DFT results

Within CAM-B3LYP, InSc3Cd2O8 [R-3m, #166] is found to have a theoretical electronic band gap of 7.11 eV.

Al2Co3Mg [P4/mmm, #123] was studied in HSE06, where its theoretical electronic band gap equals 0.00 eV.

Within HSE06, Pt3Se2 [R32] is found to have a theoretical electronic band gap of 0.00 eV.

Within LDA, ZrNbSb [I4/mmm] (-1% biaxial strain in the (100) plane) is found to have a theoretical electronic band gap of 0.00 eV.

MgO [Pm-3m] was studied in r2SCAN, where its theoretical electronic band gap equals 3.52 eV. Experiment gives MgO (magnesia, Fm-3m) a band gap of 7.8 eV.

orthorhombic MgSiN2 [Pna21] (-0.8% biaxial strain in the (001) plane) was studied in WC, where its theoretical electronic band gap equals 4.30 eV. As measured, unstrained MgSiN2 (Pna21) has a band gap of 5.6 eV (X-ray emission and absorption).

Within mBJ, InY2RbS4 [P-6m2, #187] (+2% biaxial strain in the (11-20) plane, other dimensions held) is found to have a theoretical electronic band gap of 2.37 eV.

Sr4PbTe5 [I4/mmm] was studied in sX-LDA, where its theoretical electronic band gap equals 1.65 eV.

SiGe [P-6m2, #187] was studied in GW (G0W0 from HSE06), where its theoretical electronic band gap equals 1.10 eV. In the lab, Si0.5Ge0.5 (alloy, amorphous) shows an optical gap of 1.45 eV (film, hydrogenated a-Si,Ge:H, about 50 at.% Ge, glow discharge, Tauc plot).

Within LDA, Rb3Li2I5 [Immm] is found to have a theoretical electronic band gap of 3.16 eV.

Al2B3N5 [R3m] (-2.25% biaxial strain in the (0001) plane) was studied in LDA, where its theoretical electronic band gap equals 2.09 eV.

HgSb2S4 [C2/m, #12] was studied in r2SCAN, where its theoretical electronic band gap equals 1.51 eV.